First-principles data

1. amorphous multicomponent oxide with In, Ga and Zn cations in a mole ratio of 1:3:2, Zn atom (bonded to 6 O; to 4 O without the defect; 3.70 Å from the defect) at an O vacancy (charge +2; the missing O was bonded to 1 In, 1 Ga and 1 Zn; nearest metals Zn at 1.7 Å, Ga at 2.0 Å, In at 2.3 Å, Ga at 2.6 Å and Ga at 2.8 Å): LAK on r2SCAN geometries (remark: such values missed their lab check; a learned potential made the glass) ⁶⁷Zn quadrupole coupling constant (C_Q) 23.4 MHz
2. the aqueous cleavage of the Si-Si bond of Si(SiH3)F2-SiH3 (a cluster model of silicon) by water, 3 further explicit waters, in pure water, associative path: ωB97M-V/C-PCM//B3LYP-D4 (remark: this method missed its lab check) maximum Gibbs energy rise from the reactants or any minimum to a later transition state at 25 °C 94.1 kJ mol⁻¹, common logarithm of the transition-state theory (TST) rate per bond per second in pure water at 25 °C -3.7
3. RP Ca₄Zr₃O₁₀, fully optimized at 0 GPa: DFT-PBEsol (remark: not checked against measurements; the Ruddlesden-Popper cell can't hold tilts that may lower it) energy relative to 3 perovskite CaZrO3 + 1 rock-salt CaO 245.7 meV per formula unit
4. a-Si₃N₄ surface bearing 4.3 NH₂ groups and 4.3 NH groups per nm², reaction N-H* + MoO2Cl2 → N-MoO2Cl* + HCl at a full inhibitor layer of butanoic acid (bound by nPrCOOH + NH2* → C4H7O2* + NH3; 4.3 per nm²), less one molecule per cell,, surface cell area 1.16 nm², p = 10 Pa: transition-state theory on r2SCAN+rVV10 (remark: not checked against measurements; its edge-sharing tetrahedra may be unusually reactive; one patch of a glass that a learned potential made; the slab has a lower form; with estimated vibrations) log10 of the net rate per site in s⁻¹ at 250 °C, ignoring competing reactions -5.5, log10 of the net rate per site in s⁻¹ at 400 °C, ignoring competing reactions -4.4, log10 of the net rate per site in s⁻¹ at 550 °C, ignoring competing reactions -3.7
5. gas-phase ion-pair formation e⁻ + Sn(OMe)3 → Sn(OMe)2⁻ + OCH3⁺ (rearranged) + e⁻: B2GP-PLYP-D3(BJ)//ωB97X-D3(BJ) (remark: not checked against measurements) thermochemical threshold at 0 K 7.71 eV
6. amorphous InGaZnO4 of low density (5.24 g/cm³), O atom (of a hydroxyl; neighbours Zn at 2.20 Å (which has 4 O), In at 2.21 Å (5 O), In at 2.26 Å (5 O); H at 0.975 Å; 0.97 Å from the defect) at interstitial H (charge +1; as a hydroxyl; nearest metals Zn at 2.6 Å, In at 2.6 Å, In at 2.7 Å, Zn at 2.9 Å and Zn at 3.1 Å): LAK with a full core hole on r2SCAN geometries (remark: such values missed their lab check; a learned potential made the glass) change in oxygen K-edge X-ray absorption onset energy from that of the same atom without the defect 2.23 eV, defect-induced shift of the same atom's O K-edge absorption centroid 0.76 eV
7. ZrCl₄ on an initially clean (110) surface of InP, associative (non-dissociative) adsorption at 0.68 nm⁻²: HSE06-D3//r2SCAN+rVV10 (remark: the same calculation in r2SCAN+rVV10 missed its lab check) E_slab+ads − E_slab − E_ads,free -1.81 eV
8. bare Mo(110), ordered monolayer of the phosphonic acid C12H27O3P (R-PO(OH)2 → RPO3H* + ½ H2, R = dodecyl), 4.09 molecules per nm², 2 per cell: r2SCAN+rVV10 on rev-vdW-DF2 geometries (remark: this kind of calculation missed its lab check; such changes were mostly too negative) work function difference (coated minus uncoated) -2.61 eV